[HSE06] wurtzite AlN (P63mc), Sc on Al's site next to a vacancy of N, charge -2, spin 1/2, about C1 symmetry, nucleus: Al with 3 N at 1.95 to 1.98 Å, 2.77 Å from the atom with the most spin (remark: the isotropic part lacks core polarization): smallest-magnitude principal value of the ²⁷Al hyperfine tensor = 311 MHz, intermediate-magnitude principal value of the ²⁷Al hyperfine tensor = 315 MHz, ²⁷Al principal hyperfine constant A_ii (largest in magnitude) = 368 MHz